Simulation summary

DFT-r2SCAN run on CsTiSeS₂(110) slab (P-1, #2), t_film = 10.3 Å (remark: doubtful: it includes the strain energy of another functional's geometry) finished: E_surf = 0.6 J/m²
AM05 run on Sc₄PdNi₂Cu (R-3m, #166), substitutional cadmium on the palladium site (Cd_Pd), 1-in-4 replacement finished: density of states N(E) averaged over approximately EF ± 0.4 eV = 0.752 states/eV per atom
DFT-HSE06 run on Sn2Ge2STe3 (Pm), neutral Te vacancy (next to 1 Ge and 2 Sn), 32-atom cell, from the pure elements (remark: doubtful: it includes the strain energy of another functional's geometry) finished: defect formation enthalpy ΔHf = 1.7 eV
HISS run on Cs₂CaI₄(100) slab (I4/mmm, #139), t_film = 12.1 Å finished: electron affinity (EA) = 1.5 eV